Simulation summary

With r²SCAN, we obtain for an O atom (bonded to 2 In and 1 Ga; 2.99 Å from the defect) at an O vacancy holding one H (charge -1; as H on metal; the missing O was bonded to 4 In; nearest metals In at 2.1 Å, In at 2.2 Å, In at 2.3 Å, In at 2.4 Å and Ga at 2.7 Å) in amorphous In-Ga-O with In:Ga = 2:1 (remark: not checked against measurements; a learned potential made the glass; it may ionize in a larger cell; metals trap two of the electrons, and in HSE06 such forms are almost never as stable as charge +1; without the cell's charged background, about 0.2 eV higher per unit of positive charge; with the core hole its sign may differ) an initial-state O 1s core-level shift (CLS) from the mean O binding energy in the defect-free film of -0.29 eV and a defect-induced initial-state shift in the O 1s binding energy of the same atom of -0.09 eV. Calculations on tungsten on the hafnium site complexed with lanthanum on the hafnium site in monoclinic hafnium dioxide (charge state -1, total spin 1, approximate point group C1) with PBEsol on HSE06 geometries yield a combined contribution of all hafnium atoms to the net spin magnetisation of 0.13 electrons, a combined contribution of all lanthanum atoms to the net spin magnetisation of 0.01 electrons, a combined contribution of all oxygen atoms to the net spin magnetisation of 0.52 electrons and a combined contribution of all tungsten atoms to the net spin magnetisation of 1.34 electrons. Calculations on the reaction In (adatom) + Ge (top layer) → In (top layer) + Ge (adatom) (an adatom's exchange into the top layer) on bare Ge(001)-2×1 surface (2.56 nm² supercell) with r2SCAN+rVV10 (remark: not checked against measurements) yield a reaction energy, E(products) − E(reactants) of 0.35 eV. With r2SCAN+rVV10, we obtain for a polar Pca2_1 ZrO$_{2}$(001) slab between the O faces of two RuO$_{2}$(100) electrodes shorted together (8 cation planes thick, rutile RuO2 strained to fit the film, abrupt single-domain model, polarization counted from cubic fluorite, polarized from bottom to top, with one O moved from the film's outermost layer into the electrode at the bottom interface, one per 80 Å², neutral cell, planes counted from the interface that the polarization points away from) (remark: not checked against measurements; an electrode reconstructed; the film's middle turned into the tetragonal phase) a local band energy relative to E$_{F}$ in cation plane 1, with the defect minus without of 0.01 eV, a local band energy relative to E$_{F}$ in cation plane 2, with the defect minus without of 0.07 eV, a local band energy relative to E$_{F}$ in cation plane 3, with the defect minus without of 0.12 eV, a local band energy relative to E$_{F}$ in cation plane 4, with the defect minus without of -0.07 eV, a local band energy relative to E$_{F}$ in cation plane 5, with the defect minus without of -0.24 eV and a local band energy relative to E$_{F}$ in cation plane 6, with the defect minus without of -0.41 eV. Calculations on the band of the O-H stretch of OH bonded to Hf (the 2nd highest in wavenumber of 3 such; one mode per cell) at the reacting site before the step Hf-O-H* + Hf(NMe2)4 → Hf-O-Hf(NMe2)3* + HNMe2 (earlier: HfCl4 binds at O-H and loses Cl as HCl, then H2O replaces the grafted group's Cl with OH, releasing HCl (three times)) on hydroxylated (101) face of α-cristobalite SiO$_{2}$ with 4.9 OH nm⁻² present as single silanols (1.6 nm² surface cell) with r2SCAN+rVV10 (remark: such values missed their lab check in r2SCAN+rVV10) yield a vibrational frequency in the harmonic approximation of 3852 1/cm, an anharmonicity-corrected wavenumber (Morse model) of 3667 1/cm and a harmonic frequency with H replaced by D of 2806 1/cm. Calculations on W5Si3 in I4/mcm (W5Si3-type structure, in shear on (110) along [001], other stresses relaxed) with r²SCAN yield a relative change in shear-plane spacing at 21% shear strain of 3.2 %, a relative change in shear-plane spacing at 24.5% shear strain of 4.3 %, a relative change in shear-plane spacing at 25.5% shear strain of 4.8 %, a relative change in shear-plane spacing at 26.2% shear strain of 5.1 %, a relative change in shear-plane spacing at 27.1% shear strain of 5.7 % and a relative change in shear-plane spacing at 28% shear strain of 11.9 %. With PBEsol on HSE06 geometries, we obtain for Mo on Ti's site in rutile TiO2 in P42/mnm (charge +1, spin 1/2, about Cs symmetry, nucleus: Mo with 6 O at 1.79 to 2.09 Å, part of the defect and with the most spin) (remark: transition-metal guests' couplings missed their lab check; its structure isn't quite that of the measured centre; the orbital term is left out, and may be large) an isotropic hyperfine coupling constant a$_{iso}$ of ⁹⁵Mo of 36.1 MHz and a molybdenum-95 axial hyperfine coupling b (A∥ = a + 2b) of 26.7 MHz. Calculations on the aqueous reaction Hf(OH)$_{3}$-OSi(OH)$_{3}$ + HF (Hf–O cleavage, Hf silicate cluster model) (1 M etchant, 3 more waters treated explicitly, bond from the metal to the incoming group forms first) with ωB97M-V/SMD//B3LYP-D4 (remark: this method missed its lab check; the metal has fewer neighbors than in many solids, so may react far more easily than its film; the metal may hold too few waters; ωB97M-V's barriers on metals are below measured ones; forms with a further bridge, which can be much lower, were left out) yield a gas-phase electronic energy component of the Gibbs free energy of activation at 25 °C of 42.1 kJ/mol, a ΔΔG‡_solv (continuum model, 25 °C) of 18.2 kJ/mol and an entropic contribution (−TΔS‡) to the Gibbs free energy of activation at 25 °C of 4.4 kJ/mol. With GGA-PBEsol, we obtain for an isolated W adatom on Cu(100) with 25% Ag in the top layer (remark: the same calculation in r2SCAN+rVV10 missed its lab check on metal adatoms; the adatom is metastable, as it's lower once it enters or rearranges the surface; the added element's arrangement is assumed) an adatom binding energy relative to the free atom (negative = bound) of -3.835 eV. With r²SCAN, we obtain for O_i defect in amorphous In-Zn oxide, cation ratio In:Zn = 1:1 (remark: a learned potential made the glass; not checked against measurements; it may sooner change its charge at most sites; a lower hop is often missed; the sites that gave a value needn't be typical) a standard deviation over sites of the lowest single-hop barrier (charge -2, the spare oxide ion moves on) of 0.23 eV. With TASK, we obtain for P on Si's site with added H near the interface of SiO2 on the polar faces of 4H-SiC (5.8 Å into the 4H-SiC from interface 1, the Si face, (0001), of 4H-SiC against SiO2) (remark: one site in one model; the passivant doesn't stay bonded at the defect; the same calculation in HSE06 missed its lab check) a (+2/0) charge transition level above the VBM of 4H-SiC of 1.11 eV. With rev-vdW-DF2, we obtain for the reaction 3 W(s) + AlH3(N(CH3)3)(g) → AlN(s) + 3 WC(s) + 6 H2(g) (remark: this method missed its lab check, putting depositions too far uphill) an electronic energy of reaction of -3.21 eV, a reaction free energy at 200 °C with each gas at 1 bar of -6.76 eV, a reaction free energy at 300 °C with each gas at 1 bar of -7.28 eV and a reaction free energy at 400 °C with each gas at 1 bar of -7.81 eV. With RPBE on r2SCAN geometries, we obtain for tin diffusion via vacancies in orthorhombic dimolybdenum carbide (Mo$_{2}$C) in Pbcn (Mo-site substitution plus Mo vacancy, a < c < b cell convention) (remark: not checked against measurements; activation energies built on it missed their lab check) a 3D migration barrier of 3.86 eV and a highest transition-state energy among the impurity hops, referenced to the ground-state impurity–vacancy complex of 2.20 eV. With RPBE//r2SCAN+rVV10, we obtain for the ligand transfer F* + HBr → Br* + HF, which hands Br to a top Al atom (originally bonded to 4 F and 2 O) on amorphous AlOF (1.39 nm² cell) (remark: not checked against measurements; one site of one small amorphous model; the starting site has a lower form) an adsorption energy of the unreacted molecule (negative = exothermic) of 0.19 eV, a ΔE$_{r}$ from isolated reactants to desorbed products of 0.49 eV, an energy change from the separated reactants to the products as adsorbed, desorption not included of 0.80 eV and a desorption energy of the volatile product of -0.31 eV. Calculations on the reaction of GeCl$_{3}$I with HI to form GeCl$_{2}$I$_{2}$ and HCl in the gas phase with CCSD(T)//ωB97X-D3(BJ) yield an enthalpy change from reactants to products at 298 K of -10.8 kJ/mol. Calculations on the reaction CH3CH(CH3)CH3* → CH3CH(CH2)CH3* + H* on Al-terminated γ-TiAl(110) precovered with 4.4 Al(CH3) per nm² (supercell area of 1.37 nm²) with rev-vdW-DF2 (remark: not checked against measurements) yield a reaction energy E$_{rxn}$, non-interacting separate adsorbates of 0.84 eV. With rev-vdW-DF2, we obtain for the reaction HBr* → Br* + H* on Si-terminated HfSi(210) (axes b < c < a) (remark: this method missed its lab check; the saddle is mainly another motion than the bond's breaking) a forward activation barrier from the adsorbed reactant of 0.02 eV and an apparent activation energy relative to the gas-phase reactant of -0.57 eV. With r²SCAN, we obtain for an O atom (bonded to 3 Ga; 3.08 Å from the defect) at an O vacancy (charge 0; the missing O was bonded to 3 Ga; nearest metals Ga at 1.5 Å, Ga at 1.5 Å, Ga at 2.4 Å, Ga at 2.9 Å and Ga at 3.3 Å) in amorphous Ga-Zn oxide (Ga:Zn = 5:1) (remark: not checked against measurements; a learned potential made the glass; with the core hole its sign may differ) an initial-state O 1s core-level shift (CLS) from the mean O binding energy in the defect-free film of -0.81 eV and a defect-induced initial-state shift in the O 1s binding energy of the same atom of -0.10 eV. Calculations on dissociation of adsorbed CN into adsorbed C and N atoms on the Al/Ru-terminated RuAl(110) surface with rev-vdW-DF2 (remark: not checked against measurements) yield a reaction energy E$_{rxn}$, non-interacting separate adsorbates of -0.55 eV. With DD-r2SCAN, we obtain for a missing indium atom complexed with gallium on the indium site in c-indium sesquioxide (most stable geometry for each charge state) (remark: not checked against measurements) a lowest principal value of the elastic dipole tensor for q = -1, E$_{F}$ = E$_{VBM}$ (positive = expansive) of -16.0 eV, a median eigenvalue of P$_{ij}$ for q = -1 and E$_{F}$ = E$_{v}$ (positive = lattice expansion) of -7.4 eV and a largest principal value of the elastic dipole tensor in charge state -1 with the Fermi level at the VBM (positive for lattice expansion) of -4.4 eV. Calculations on substitutional N on an O site near the amorphous Al$_{2}$O$_{3}$/amorphous InGaZnO$_{4}$ interface (site with 1 Ga, 2 In and 1 Zn neighbors in amorphous InGaZnO$_{4}$, 2.7 Å away from interface 2) with TASK (remark: one site in one model; the glass itself may hold the carrier; the defect moves or rebonds away from this site; not converged with the cell's size; an unsure charge correction; the same calculation in HSE06 missed its lab check) yield a thermodynamic transition level ε(+5/+4) relative to the valence band maximum of amorphous InGaZnO$_{4}$ of 0.65 eV. Calculations on palladium on the aluminum site in cubic OsAl in Pm-3m (chemical potentials bounded by the elemental phases or spontaneous vacancy formation, competing compounds not considered) with r²SCAN (remark: not checked against measurements) yield a solution energy of Pd under Os-rich conditions, relative to bulk Pd of 1.38 eV and a solution energy of Pd under Al-rich conditions, relative to bulk Pd of 2.27 eV. Calculations on a free-standing (011) slab of polar orthorhombic (Pca21) ZrO$_{2}$ with 6 cation layers (polar axis along c, clean surfaces) with HSE06 on r2SCAN+rVV10 geometries (remark: not checked against measurements; includes the effect of the field from its faces' net charge; it may have no barrier to the lower form; only metastable) yield a surface excess energy per unit area relative to the parent crystal, averaged over both sides of 1.646 J m-2 and an energy difference E − E$_{m}$ (m: bulk monoclinic P21/c phase) of 710.4 meV per cation. With r2SCAN+rVV10 + harmonic transition-state theory on rescaled r2SCAN geometries and vibrations, we obtain for sulfur hopping between interstitial positions in orthorhombic titanium monosilicide (TiSi) in Pnma (parallel to [010], where diffusion is fastest) (remark: not checked against measurements; most of the impurity would be trapped at vacancies, so a measured diffusivity would be lower) a log10 diffusivity (m²/s, T = 100 °C) of -26.6, a log10 diffusivity (m²/s, T = 400 °C) of -17.6, a log10 diffusivity (m²/s, T = 800 °C) of -13.4, an activation energy for diffusion from the Arrhenius slope at 400 °C of 1.50 eV and a base-10 logarithm of the Arrhenius prefactor for diffusion in m²/s at 400 °C of -6.3.